Q: What does rVV10 give for 1T-vanadium disulfide in #164 (+1.2% uniaxial strain along [11-20])?
A: The magnetic moment is 0.21 μ_B/atom.

Q: What does LDA give for Hf2VRu in #123 (remark: not the ground state)?
A: The magnetic moment is 0.00 μ_B/atom.

Task: estimate the vdW-DF2 result for Li2MoOF5 in #8.
Answer: magnetic moment 0.11 μ_B/atom

Task: estimate the r2SCAN result for ZrFe3Co2 in #44.
Answer: magnetic moment 1.77 μ_B/atom

Task: estimate the LDA result for Na3MnH6 in #148 (-3.6% biaxial strain in the (11-20) plane, other dimensions held).
Answer: magnetic moment 0.20 μ_B/atom

Task: estimate the HSE06 result for ScNiAs in F-43m (on the lattice of ScPdAs).
Answer: magnetic moment 0.00 μ_B/atom

Q: What does HSE06 give for L10 CrPt?
A: The magnetic moment is 0.00 μ_B/atom.

Q: What does mBEEF give for MgNi2Zn3 in #191 (on the lattice of MgPd2Zn3)?
A: The magnetic moment is 0.00 μ_B/atom.